## bare rutile SnO2(110), recoil ejection of O from the surface, kick along the outward normal to the O atom, which has 2 O-Sn bonds to the surface and is outermost, 1.29 nm² cell at 0 K
r2SCAN molecular dynamics results
remark: not checked against measurements; not converged with the k-mesh; from the kinematics of one elastic head-on hit from behind, so not a sputtering threshold
minimum He ion energy to give the threshold recoil: 9.23 eV
minimum Ne ion energy to give the threshold recoil: 5.99 eV
minimum Ar ion energy to give the threshold recoil: 7.24 eV
minimum Kr ion energy to give the threshold recoil: 11.0 eV
minimum Xe ion energy to give the threshold recoil: 15.3 eV
minimum electron energy to give the threshold recoil: 41.4 keV

## CHOH* → CH* + OH* on Al-terminated RuAl(100)
rev-vdW-DF2 results
remark: this method missed its lab check
activation barrier from the adsorbed reactant: 0.04 eV

## single tungsten adatom on a pseudomorphic silver monolayer on tungsten (110)
transition-state theory on r2SCAN+rVV10 results
remark: not checked against measurements; the clean slab's structure differs between functionals; the added element's arrangement is assumed; the prefactor is assumed, and may be tenfold off
rate per path of exchange with a surface atom (25 °C): 2.4 s⁻¹
rate per path of exchange with a surface atom (100 °C): 570 s⁻¹
rate per path of exchange with a surface atom (250 °C): 290000 s⁻¹
rate per path of exchange with a surface atom (400 °C): 9.4e+06 s⁻¹

## (101)-oriented α-cristobalite SiO2 with single ≡Si–OH groups at a surface concentration of 4.9 nm⁻², reaction O-[C3H9Si]* + Ru(EtCp)2 → O-Ru(EtCp)* + [C3H9Si]EtCp (Ru(EtCp)2 = bis(ethylcyclopentadienyl)ruthenium) at a full inhibitor layer of (dimethylamino)trimethylsilane (bound by SiMe3(NMe2) + H* → SiC3H9* + C2H7N; 2.5 per nm²), at a gas pressure of 10 Pa, in a 1.63 nm² simulation cell
transition-state theory on rev-vdW-DF2//r2SCAN+rVV10 results
remark: not checked against measurements; from a constrained structure, not a true saddle; with estimated vibrations
log10 of the rate constant of the reaction from the adsorbed state in s⁻¹ (250 °C): -39.1

## pristine Cu(111), N atom (in NO; bonded to O, and to 3 Cu of the surface) of reacted FNO (split into F (on Cu) and NO (on Cu)), adsorbate coverage of 1.14 per nm²
PBEsol ΔSCF on r2SCAN+rVV10 geometries results
remark: not checked against measurements; other products may be lower
core-level N 1s binding-energy shift (relative to N bonded to O and F in gaseous FNO, after adding the adsorbate-free surface's work function): -8.34 eV

## unsaturated bond on a Si atom bonded to three other Si atoms, close to the interface of Si2N2O on Si(001), 1.0 Å into the Si from interface 2, total charge 0, reaction: Si-H → H in one of that atom's back bonds
HSE06 + transition-state theory with a kT/h prefactor results
remark: one path at one site in one model; this method missed its lab check
log10 of the zero-point-corrected forward rate per second (at 125 °C): -7.6
log10 of the zero-point-corrected forward rate per second (at 400 °C): 1.0
log10 of the zero-point-corrected reverse rate per second (at 125 °C): 10.0
log10 of the zero-point-corrected reverse rate per second (at 400 °C): 11.4

## m-ZrO2(-111) hydroxylated with 4.5 bridging OH nm⁻², bis(ethylcyclopentadienyl)ruthenium adsorbed on a full inhibitor layer of butanal (bound by butanal + H* → C4H9O*; 3.0 per nm²), 1.33 nm² supercell
rev-vdW-DF2//r2SCAN+rVV10 results
remark: not checked against measurements
molecular adsorption energy (negative if bound): -0.55 eV

## 6-atom Cu cluster on Si(100)-(2×1):Cl with one Cl on each dimer atom
r2SCAN+rVV10 results
remark: this method missed its lab check; reactions weren't searched for, so a lower one may exist
energy of a form that breaks surface bonds, relative to the lowest intact form: -2.93 eV

## Cu2O(100) with bridging OH at an areal density of 5.6/nm², standing in for copper's native oxide, reaction Ru(EtCp)2 → C14H17Ru* + H* (by C-H scission; Ru(EtCp)2 = bis(ethylcyclopentadienyl)ruthenium) at a full inhibitor layer of butylphosphonic acid (bound by BuPO3H2 + OH* → PC4H10O3* + H2O; 5.6 per nm²), less one molecule per cell,, at a gas pressure of 10 Pa, in a 1.43 nm² simulation cell
transition-state theory on r2SCAN+rVV10 results
remark: not checked against measurements; a surface atom is drawn up, over an unknown barrier; from a constrained structure, not a true saddle; the final products' energy is unknown; the reference layer relaxed to a lower form; with estimated vibrations
log10 of the net rate per site in s⁻¹, ignoring competing reactions (150 °C): -32.4
log10 of the net rate per site in s⁻¹, ignoring competing reactions (250 °C): -26.3
log10 of the net rate per site in s⁻¹, ignoring competing reactions (350 °C): -22.1

## an O vacancy with added N near the interface of amorphous SiO2 on amorphous InGaZnO4, 3.3 Å into the amorphous InGaZnO4 from interface 1
HSE06 results
remark: one site in one model; the passivant doesn't stay bonded at the defect; its depth differs with its charge; this method missed its lab check
isotropic N-14 hyperfine coupling of the atom with the most spin (charge state +4): 41.0 MHz

## amorphous HfO2 with 6.7×10¹⁴ OH/cm², reaction O-H* + TiCl4 → O-TiCl3* + HCl, 1.19 nm² supercell
r2SCAN+rVV10 results
remark: one patch of a glass that a learned potential made
length of the new Ti-O bond in the product: 1.70 Å

## β-Si3N4(0001) with 6.0 NH2 and 6.0 NH per nm², etch step (*N)2(*NH)Si(CH3) + H2O(g) → (*N)2Si(CH3)(OH)···*NH2 (H2O adding across the Si-N back bond (to *NH)), 1.50 nm² cell
r2SCAN+rVV10 results
zero-point correction to the activation barrier (from the adsorbed state): -0.08 eV
zero-point correction to the transition-state energy (relative to the separated reactants): 0.02 eV
zero-point correction to the adsorption energy before reaction: 0.1 eV
zero-point correction to the reaction energy (from the separated reactants to the product): 0.16 eV

## dissociation of adsorbed cyclo[CH(SiI2)CHCHCHCH] into adsorbed Cp and SiI2 on the Si-terminated C49-TiSi2(021) surface (lattice parameters a < c < b)
rev-vdW-DF2 results
Si-C distance in the transition state (breaking bond): 2.75 Å
magnitude of the transition state's imaginary frequency (rigid slab): 72 cm-1
net Bader charge on the adsorbate in the transition state: -0.63 e
zero-point correction to the forward barrier: -0.03 eV

## Σ17 (530)[001] symmetric tilt grain boundary in diamond-structure carbon
r²SCAN results
remark: not checked against measurements
work of separation to the crystal's plain, relaxed faces: 7.88 J/m²
work of cleaving the perfect crystal on the boundary's planes: 11.75 J/m²

## Ga2O3 in the amorphous state, Ga atom (bonded to 5 O; 3.83 Å from the defect) at an O vacancy holding one H (charge -1; as H on metal; the missing O was bonded to 3 Ga; nearest metals Ga at 1.6 Å, Ga at 1.6 Å, Ga at 2.1 Å, Ga at 3.3 Å and Ga at 3.4 Å)
HSE06 on r2SCAN geometries results
remark: such values missed their lab check; a learned potential made the glass; metals trap two of the electrons, and in HSE06 such forms are almost never as stable as charge +1
quadrupole coupling C_Q of ⁷¹Ga: -15.7 MHz

## bare Ru(0001) surface, reaction [C4H9S]* + RuCpEt(CO)2 → Et* + [C4H9S]Ru(C5H5)(CO)2 (RuCpEt(CO)2 = dicarbonyl(cyclopentadienyl)(ethyl)ruthenium) at a full inhibitor layer of butanethiol (bound by BuSH → C4H9S* + ½ H2; 5.7 per nm²), 1.57 nm² supercell
optB88-vdW//r2SCAN+rVV10 results
remark: not checked against measurements; from a constrained structure, not a true saddle
transition-state energy (relative to the separated reactants): 5.52 eV
activation barrier (from the adsorbed state): 6.02 eV

## the reaction SiH3OC(CH3)(CHC(CH3)(O))* → acac* + SiH3* on Ru/Si-terminated CsCl-type RuSi(110), acac: acetylacetonate
rev-vdW-DF2 results
remark: this method missed its lab check; a lower, chelated state may have been missed; it probably has a faster way to split
activation barrier from the adsorbed reactant: 0.86 eV

## amorphous InGaZnO4 with a low mass density of 5.24 g cm⁻³, O atom (bonded to 3 In; 3.78 Å from the defect) at interstitial H (charge -1; as H on metal; nearest metals Ga at 1.6 Å, In at 2.7 Å, Ga at 2.7 Å, Ga at 2.9 Å and Zn at 2.9 Å)
HSE06 on r2SCAN geometries results
remark: such values missed their lab check; a learned potential made the glass; usually not the lowest form at this charge
quadrupole coupling C_Q of ¹⁷O: 5.70 MHz

## alpha-Al2O3 in R-3c, C on Al's site next to a vacancy of O, in its lowest form at each charge
DD-r2SCAN results
remark: not checked against measurements
lowest principal value of the elastic dipole (positive if it expands the crystal) (charge +1, Fermi level at the valence band top): -6.6 eV
middle principal value of the elastic dipole (positive if it expands the crystal) (charge +1, Fermi level at the valence band top): -3.6 eV
highest principal value of the elastic dipole (positive if it expands the crystal) (charge +1, Fermi level at the valence band top): 14.7 eV

## diffusion of the Ni vacancy along the coincidence interface of NiAl(110) with Ta-terminated WC-type TaN(0001), coincidence-site match of 13:20 surface cells, θ = 16.1°, TaN strain 1.5%, -0.6%
RPBE results
remark: the same calculation in r2SCAN missed its lab check; an idealized interface; may depend on the cell's width
migration barrier (along [001]): 2.10 eV
migration barrier (along [1-10]): 2.10 eV
migration barrier in the easiest direction minus the bulk's: -0.28 eV
migration barrier in the easiest direction minus the bulk's, plus the segregation energy: -0.67 eV

## an O vacancy near the interface of amorphous HfO2 on amorphous InGa3Zn2O8, 1.0 Å into the amorphous HfO2 from interface 1, at a site bonded to 3 Hf
HSE06 results
remark: one site in one model; one charge is only metastable; includes a wider rearrangement of the stack; a lower structure may be missing; this method missed its lab check; includes rebonding
mass-weighted displacement ΔQ between the charge states (+2/0): 40.6 amu^½ Å

## SiF3CH3* on Si-terminated t-WSi2(112)
rev-vdW-DF2 results
zero-point energy change on adsorption: 0.01 eV
net Bader charge on the adsorbate: -0.06 e
work function change on adsorption (one adsorbate per 1.24 nm²): 0.12 eV
highest harmonic wavenumber of the adsorbate: 3035 cm-1

## polar orthorhombic (Pca21) ZrO2 with Ti on 6.25% of the cation sites, (111) film at +2% biaxial strain, one quasi-random Zr30Ti2O64 cell, lowest unconstrained path found for polarization reversal in 32 formula units
HSE06 on r2SCAN+rVV10 geometries results
theoretical band gap (at the transition state): 4.94 eV

## MgCp2 adsorbed on bare bixbyite Y2O3(111), non-dissociative adsorption, θ = 0.52 nm⁻²
r2SCAN+rVV10 results
remark: not checked against measurements; partly dissociated, with a bond stretched by over 18%
adsorption energy (negative if bound): -2.27 eV

## TiN(111), with a full layer of O in the places of the next N, and H on one O in three, reacted N2O (split into N2 (with no bond to the surface) and O (on Ti)), coverage 1.08 per nm²
r2SCAN on r2SCAN+rVV10 geometries results
remark: an idealized termination; other products may be lower
work function with the adsorbate: 4.41 eV

## aluminum nitride (AlN), aluminum-site boron paired with aluminum-site silicon, minimum-energy configuration at every charge state
HSE06 results
remark: a charge isn't stable at this strain; not checked against measurements
change in formation energy at -2% biaxial strain in the (001) plane (charge 0): -295 meV

## an isolated pair of neutral Mg and La atoms, lowest electronic state found, the interaction energy over the bare nuclei's repulsion
scalar-relativistic r2SCAN results
remark: not checked against measurements; r2SCAN's free La atom has a configuration that isn't the lowest in CCSD(T)
screening function (0.9 Å apart): 0.0160
screening function (1 Å apart): 0.0122
screening function (1.1 Å apart): 0.00956
screening function (1.2 Å apart): 0.00763
screening function (1.3 Å apart): 0.00601
screening function (1.4 Å apart): 0.00462

## tungsten carbide (WC) in P-6m2, carbon-site manganese
PBEsol on r2SCAN geometries results
remark: not checked against measurements
solution energy (against bulk Mn and diamond): 5.27 eV

## an isolated pair of neutral Ta and Au atoms, lowest electronic state found, relative to the separate atoms
scalar-relativistic Hartree-Fock results
remark: not checked against measurements; lacks spin-orbit coupling, which matters here
interaction energy (1.1 Å apart): 190.6 eV
interaction energy (1.2 Å apart): 120.4 eV
interaction energy (1.3 Å apart): 76.89 eV
interaction energy (1.4 Å apart): 49.52 eV
interaction energy (1.5 Å apart): 32.17 eV
interaction energy (1.6 Å apart): 21.03 eV

## single V atom on free-standing monolayer 1H-MoS2 doped with O at both S sites of one column
RPBE on r2SCAN+rVV10 geometries results
remark: not checked against measurements; a trap on the path costs more to leave; assumes that the spin changes freely
barrier to pass through the sheet from where it lands: 2.73 eV

## reaction Nb(N(CH3)2)* + H* → Nb* + HN(CH3)2* on Si-terminated NbSi2(10-12)
rev-vdW-DF2 results
Nb-N distance in the transition state (breaking bond): 3.71 Å
N-H distance in the transition state (forming bond): 1.54 Å
magnitude of the transition state's imaginary frequency (rigid slab): 983 cm-1
net Bader charge on the adsorbate in the transition state: -0.16 e
zero-point correction to the forward barrier: -0.05 eV

## a-InZnO (In:Zn = 2:1), In atom (neighbours O at 2.09, 2.10, 2.12, 2.16 and 2.24 Å; nearest metal In at 3.06 Å; 2.15 Å from the defect) at an O vacancy (charge +1; the missing O was bonded to 3 In and 1 Zn; nearest metals In at 1.8 Å, In at 2.2 Å, Zn at 2.2 Å, In at 2.8 Å and In at 3.6 Å)
LAK on r2SCAN geometries results
remark: a learned potential made the glass; it may ionize in a larger cell; this form is never the stable one in HSE06
net s spin on the atom (in its PAW sphere): 0.011 electrons
net p spin on the atom (in its PAW sphere): 0.015 electrons
net d spin on the atom (in its PAW sphere): 0.008 electrons